Calculated properties

We ran rev-vdW-DF2 on the reaction Mo(acac)3* + O* → Mo(acac)2* + CH3C(O)2CHC(CH3)O* on Mo(110) (acac: acetylacetonate) (remark: this method missed its lab check; a much lower path may exist; only an estimate, as no saddle converged) and found that its ETS − EIS, with the reactants adsorbed separately as the initial state is 1.99 eV. When the reaction Ru(cymene)(chd)* → Ru(chd)* + cymene* on Ru(0001) (chd: 1,3-cyclohexadiene, cymene: p-cymene) is calculated with harmonic transition-state theory on r2SCAN+rVV10//rev-vdW-DF2 (remark: the same calculation in rev-vdW-DF2 missed its lab check on barriers; the path may rise further; only an estimate, as no saddle converged), the log10 of the rate constant of the forward reaction in s⁻¹ at 200 °C is 2.2, the log10 of the rate constant of the forward reaction in s⁻¹ at 300 °C is 4.1, the log10 of the rate constant of the forward reaction in s⁻¹ at 400 °C is 5.4, the log10 of the backward rate constant in site⁻¹ s⁻¹ at 300 °C and unit coverages is -20.7 and the log10 of the reactive sticking coefficient at 300 °C is 0.0.